DFT results

With r²SCAN on HSE06 geometries, we obtain for N(Si)–Se(Si) in c-Si (charge 0, spin 1/2, about C3v symmetry, nucleus: Se with 3 Si at 2.42 to 2.43 Å, part of the defect, 2.42 Å from the atom with the most spin) (remark: the cell is far too small for this state; sensitive to the k-mesh; the isotropic part lacks core polarization; in a test radical the isotropic part was over 25% off the all-electron value) an isotropic ⁷⁷Se hyperfine coupling constant of 672 MHz and a uniaxial hyperfine parameter (A∥ − A_iso)/2 of selenium-77 of 9.45 MHz. With r²SCAN on HSE06 geometries, we obtain for a Se(O) center in monoclinic HfO2 in P2_1/c, no. 14 (charge -1, spin 1/2, on the O site with 3 Hf at a mean 2.08 Å, about C1 symmetry, nucleus: Se with 4 Hf at 2.45 to 2.96 Å and 3 O at 2.66 to 2.78 Å, part of the defect, 2.47 Å from the atom with the most spin) (remark: the isotropic part lacks core polarization; in a test radical the isotropic part was over 25% off the all-electron value) an isotropic ⁷⁷Se hyperfine coupling constant of -15.1 MHz and a uniaxial hyperfine parameter (A∥ − A_iso)/2 of selenium-77 of -1.40 MHz.